First-principles data

According to rev-vdW-DF2, one Pt atom filling a single W vacancy 3.1 Å beneath the Si-terminated (112) facet of tetragonal-phase WSi2 (remark: this method missed its lab check on pure metals) has a substitution energy of Pt for W relative to bulk Pt and bulk W of 0.50 eV and an E_segr from a like site at 5.1 Å depth to this site (negative if exothermic) of -0.45 eV.

According to r2SCAN with half a core hole, an O atom (neighbours Ga at 1.87 Å (which has 4 O), Zn at 2.01 Å (4 O), In at 2.09 Å (5 O); 2.37 Å from the defect) at an O vacancy (charge +2; the missing O was bonded to 2 In and 1 Zn; nearest metals Zn at 2.1 Å, In at 2.4 Å, In at 2.4 Å, Zn at 3.0 Å and In at 3.3 Å) in amorphous In-Ga-Zn oxide (In:Ga:Zn = 5:1:6) (remark: such values missed their lab check; a learned potential made the glass; includes a lasting rearrangement of the glass) has an O K-edge NEXAFS onset shift referenced to the same atom without the defect of -0.62 eV and a shift in the center of gravity of the O K-edge absorption relative to the same atom without the defect of -0.27 eV.

At the r2SCAN level, O migration by the vacancy mechanism in theta-TaN (P-6m2) (path: the lowest for long-range travel within one plane, on N's site, paired with a vacancy of N) (remark: a doubtful electronic state; not checked against measurements) shows a migration energy ΔEm of 4.03 eV.

According to r2SCAN+rVV10, pseudomorphic Ti/Pt(111) (2 monolayers) (remark: the slab's magnetism may be an artefact) has a work function of 4.25 eV, a nearest-neighbour distance between first-layer atoms and substrate Pt atoms of 2.67 Å, an absolute Hirshfeld spin moment per atom of the top layer of 1.22 μB and a d-band center of the top layer relative to the Fermi level of 1.34 eV.